Computed values

HSE06 on r2SCAN geometries run on amorphous InGaZnO4, O atom (bonded to 1 In, 1 Ga and 1 Zn; to 1 In, 1 Ga and 2 Zn without the defect; 2.39 Å from the defect) at an O vacancy (charge +2; the missing O was bonded to 3 In and 1 Ga; nearest metals In at 2.2 Å, Ga at 2.2 Å, In at 2.4 Å, In at 2.9 Å and Zn at 3.5 Å) (remark: such values missed their lab check; a learned potential made the glass) finished: C_Q(¹⁷O) = 5.41 MHz
PBE0-D3(BJ)/SMD//B3LYP-D4 run on oxidative attack of H2O2 on the Si–Si bond of SiH2(OH)–SiF3 (a cluster representing silicon) in water, explicit solvation by 3 extra waters, 1 molar etchant, oxidation in more than one elementary step (remark: this method missed its lab check) finished: Gibbs free energy of the reactant complex relative to the separated reactants at 25 °C = 22.5 kJ mol⁻¹, Gibbs free energy of the first transition state (Si-O bond formation and H transfer) relative to the separated reactants at 25 °C = 19.4 kJ mol⁻¹, ΔG of the pre-cleavage intermediate measured from the separated reactants at 25 °C = 20.9 kJ mol⁻¹, ΔG‡ of TS2 for Si–O formation with Si–Si cleavage, O–O cleavage and H transfer at 25 °C, measured from the separated reactants = 36.3 kJ mol⁻¹, free energy of the product complex with respect to the isolated reactants at 25 °C = -538.4 kJ mol⁻¹
r2SCAN+rVV10 run on Hf0.5Zr0.5O2, tetragonal, S.G. P42/nmc, 6.25% of cation sites occupied by Si, in-plane cell vectors of the polar phase's (001) plane scaled by +1% biaxial strain, own orientation of lowest energy, one special quasi-random Hf15Zr15Si2O64 cell (remark: this method missed its lab check; the tetragonal cell is distorted, and is tetragonal only on average) finished: ΔE relative to the m-phase film = 13.0 meV per formula unit
HSE06 ΔSCF on r2SCAN+rVV10 geometries run on amorphous HfO2 with 6.7 OH groups/nm², C atom (bonded to H and 2 C; one of 5 alike) of intact adsorbed benzaldehyde, surface coverage 0.84 nm⁻² (remark: its lab check passed, but had no case like this; one small patch, and a learned potential made the glass; less sure, as electrons probably drifted into a level that the hole pulls down) finished: C 1s core-electron binding energy (CEBE) from the adsorbate-free substrate's vacuum level on a scale anchored to one measured line = 290.11 eV
r2SCAN+rVV10 run on freestanding ZrO2 membrane with (001) faces and 8 cation layers, derived from the polar oIII polymorph (Pca2_1), bulk polarization along c, pristine surfaces, named by the polarization of the unrelaxed slab (remark: not checked against measurements; the film left that phase as it relaxed, and what it became depends on the search) finished: interlayer separation Δz between cation planes 1 and 2 (plane 1 at the positive polar surface) = 2.667 Å, interlayer separation Δz between cation planes 2 and 3 (plane 1 at the positive polar surface) = 2.661 Å, interlayer separation Δz between cation planes 3 and 4 (plane 1 at the positive polar surface) = 2.652 Å, interlayer separation Δz between cation planes 4 and 5 (plane 1 at the positive polar surface) = 2.652 Å, interlayer separation Δz between cation planes 5 and 6 (plane 1 at the positive polar surface) = 2.657 Å, interlayer separation Δz between cation planes 6 and 7 (plane 1 at the positive polar surface) = 2.645 Å
r²SCAN run on β-Si3N4, O interstitial next to Mg on the Si site, charge -2, atom: Mg with 4 N at 1.94 to 2.02 Å and 1 O at 2.04 Å, part of the defect finished: Mg Bader charge q (ground state) = 1.62 e
PBE0-D3(BJ)//ωB97X-D3(BJ) run on gas-phase dissociative electron attachment e⁻ + SiF2(NHtBu) → SiF2 + NHtBu⁻ (remark: not checked against measurements) finished: minimum energy thermochemically required for the reaction at 0 K = 1.82 eV
r²SCAN run on amorphous 3:2:1 indium-gallium-zinc oxide, O atom (bonded to 1 In, 2 Ga and 1 Zn; to 2 Ga and 1 Zn without the defect; 3.49 Å from the defect) at an O vacancy (charge +2; the missing O was bonded to 2 In, 1 Ga and 1 Zn; nearest metals Zn at 2.5 Å, In at 2.8 Å, Ga at 2.8 Å, In at 3.3 Å and In at 3.5 Å) (remark: such values missed their lab check; a learned potential made the glass; includes a lasting rearrangement of the glass) finished: C_Q(¹⁷O) = 1.35 MHz, EFG asymmetry parameter η = 0.85